Computed values

| Formula | Symmetry | System | Method | Remark | Result |
|---|---|---|---|---|---|
| diamond cubic Si | Fd-3m | C on Si's site next to Zn on Si's site, charge 0, spin 1, about C3v symmetry, nucleus: Si with 3 Si at 2.35 Å and 1 Zn at 2.55 Å, with the most spin, mean of 3 alike | PBEsol on HSE06 geometries | the isotropic part lacks core polarization | A_iso(²⁹Si) -42.1 MHz; axial spin-dipolar term b of the ²⁹Si A-tensor (A∥ = a_iso + 2b) -10.7 MHz |
| OH-terminated m-HfO2(-111) (terminal OH: 2.3 nm⁻², bridging OH: 2.3 nm⁻²) | - | C atom (in C5H13O2Si; bonded to 3 H and O; one of 2 alike) of the adsorbed product of the step O-H* + Si(nPr)(OMe)3 → O-Si(nPr)(OMe)2* + MeOH, coverage 0.76 per nm² | r²SCAN+rVV10 | the product may have lower forms | C–H bond length 1.09 Å; C–O bond length 1.43 Å; Δz above the uppermost heavy atom of the adsorbate-free surface 1.4 Å |
| formation of the ZrF(NH2)⁺/F⁻ ion pair in electron collisions with free ZrF2(NH2) molecules | - | - | B2GP-PLYP-D3(BJ)//ωB97X-D3(BJ) | not checked against measurements | 0 K thermochemical threshold energy 10.16 eV |
| gas-phase C2F5CN fragmentation yielding CF2CN and CF3 | - | parent molecule: pentafluoropropionitrile | CCSD(T)//ωB97X-D3(BJ) | not checked against measurements | bond cleavage energy at 0 K 3.81 eV |
| initially bare TiN(100), then modified (added Cl: 8.4 per nm²) | - | recoil ejection of Cl from the surface, kick along the outward normal to the Cl atom, which has 1 Cl-Ti bond to the surface and is outermost, 0.71 nm² cell at 0 K | r²SCAN+rVV10 on r²SCAN geometries | not checked against measurements | vertical dissociation energy for removing a neutral chlorine atom at fixed geometry 3.79 eV |
| SiO2(0001) (α-quartz) with a surface hydroxyl density of 9.7 nm⁻² in the form of geminal silanols | - | etch step (*O)SiF3 + HCl(g) → *OH + SiClF3(g) (HCl breaking the last Si-O back bond; once the site has reacted with 1 HF), 1.44 nm² cell | rev-vdW-DF2//r²SCAN+rVV10 | not checked against measurements | initial-state adsorption energy E_ads (negative values indicate binding) -0.26 eV; energy of the separated products relative to the separated reactants 0.14 eV; E(adsorbed products) − E(separated reactants) -0.21 eV; product desorption energy 0.34 eV |
| thermally driven atomic layer deposition of CoSi2 on the Si termination of CoSi2(111) by alternating exposure to Co(iPr-DAB)2 and then SiH2I2 | - | doses: 10 Pa for 2 s then 100 Pa for 10 s, with 5 s purges, iPr-dad: 1,4-diisopropyl-1,4-diazabutadiene | a mean-field microkinetic model on optB88-vdW//rev-vdW-DF2 (worse than guessing on published processes) | this model missed its lab check; growth from the precursor alone may be false; the model has no sink for the precursor's carbon, so any that stays limits growth; no growth of CoSi2, with solid Si3N4 favoured; that may be false, as this functional puts deposition too far uphill | net growth per cycle of cobalt at a deposition temperature of 300 °C 0.00 atoms/nm²; net growth per cycle of silicon at a deposition temperature of 300 °C 0.00 atoms/nm² |
| β-Ga2O3 (space group C2/m) doped with 3.2×10²¹ cm⁻³ Sn (8.33% substitution on the Ga sublattice) | - | periodic array of neutral dopants, site beside 6 O, at the undoped r2SCAN lattice, site symmetry m, no spin-orbit coupling | TASK on r²SCAN geometries | the same calculation in HSE06 missed its lab check; the Fermi level is uncertain | Fermi level relative to the valence band maximum 5.544 eV; increase in the optical absorption threshold energy 1.492 eV |
| the reaction WBr* + H* → W* + HBr* on Si-terminated tetragonal WSi2(112) | - | - | rev-vdW-DF2 | this method puts whole depositions too far uphill | ΔE of reaction with adsorbates at infinite separation 2.86 eV |
| 4-layer-thick MoS2 nanosheet with an AbA BcB CaC AcA stacking pattern | - | sites lettered from the bottom, anions in capitals | rev-vdW-DF2 | not checked against measurements | VBM relative to the vacuum level above -5.584 eV; conduction band minimum relative to the top vacuum level -4.606 eV |
| the gas-phase dissociative ionization e⁻ + CHClBr → CHBr + Cl⁺ + 2 e⁻ | - | - | r²SCAN-D4//ωB97X-D3(BJ) | not checked against measurements; a ground state's spin is unsure | 0 K thermochemical threshold energy 16.82 eV |
| amorphous 1:1:2 indium-gallium-zinc oxide | - | In atom (bonded to 5 O; to 6 O without the defect; 3.92 Å from the defect) at interstitial H (charge -1; as H on metal; nearest metals Ga at 1.6 Å, Zn at 2.1 Å, Zn at 3.0 Å, In at 3.2 Å and Zn at 3.3 Å) | r2SCAN | not checked against measurements; a learned potential made the glass; usually not the lowest form at this charge; includes a lasting rearrangement of the glass; without the cell's charged background, about 0.2 eV higher per unit of positive charge; with the core hole its sign may differ | In 1s XPS binding energy shift (initial-state approximation) referenced to the mean of all In sites in the defect-free film 0.27 eV; In 1s binding energy shift in the initial-state approximation, relative to the same atom without the defect 0.54 eV |